fergusonite gadolinium niobate, C substituting for O (3-fold site), 1/16 substitution by DFT (PBEsol) → lattice constant b 11.04 Å, change in volume per atom 1.522 %
Pb6S2Se3Te [Cm] by MACE-MPA-0 (machine-learned potential) → volume 30 Å³/atom
BCo2GeY, (100) thin film, thickness t ≈ 7 Å (ordered-cell indices), Cu substitution at the outermost Co sites by r2SCAN meta-GGA → density of states within about 0.2 eV of the Fermi level 0.679 states/eV per atom
RbSr2TaO5 [Immm], (100) surface, 8.0 Å film by r2SCAN+rVV10 → ionization energy 3.7 eV
CrGe [P6/mmm], (10-10) surface, 18.6 Å film by r2SCAN meta-GGA → work function 4.4 eV
CGe3Si3Sn [R3m], (11-20) slab, 7.6 Å slab by HISS (remark: doubtful: this k-mesh is coarse for a metal) → electron affinity 4.7 eV
Sr4Mg5La [P4/mmm], (110) surface, 11.5 Å film by WC → density of states within about 0.2 eV of the Fermi level 0.978 states/eV per atom
AlO3Si [P-31m] by HSE06 hybrid DFT → volume 11 Å³/atom
scandium zirconium phosphide ScZrP2 [R-3m], neutral interstitial N atom, vs. pure elements, 52 atoms/cell by HSE06 hybrid DFT (remark: doubtful: it includes the strain energy of another functional's geometry) → formation energy 1.2 eV
YMoN3 [Pmc21], (110) surface, 12.1 Å film by SevenNet-l3i5 (machine-learned potential) → surface energy 0.8 J/m2
TiAl2 [P63/mmc], neutral Al vacancy (site 2 of 2), 36-atom cell by optB88-vdW → density of states within about 0.4 eV of the Fermi level 0.659 states/eV per atom
BrClCo2Te2 [Pmm2], isolated sheet, 2 monolayers by HSE06 hybrid DFT (remark: doubtful) → spin polarisation near the Fermi level 4.77 %
K4AuCuAs2 [C2/m], neutral Cu vacancy, 32-atom cell, from the pure elements by HSE06 hybrid DFT (remark: doubtful: it includes the strain energy of another functional's geometry) → formation energy 1.4 eV
LaNiRhSn2 intermetallic [P4/nmm], neutral Rh-on-Ni antisite defect, vs. pure elements, 30 atoms/cell by DFT (PBEsol) → formation energy -0.3 eV
D019 Ti3In [P63/mmc], Na substituting for Ti, 8.33% Na by AM05 → density of states within about 0.4 eV of the Fermi level 1.288 states/eV per atom
strontium platinum hydride SrPtH4 [Immm], (0 0 1) slab, 10.5 Å slab by HSE06 hybrid DFT → surface energy 0.2 J/m2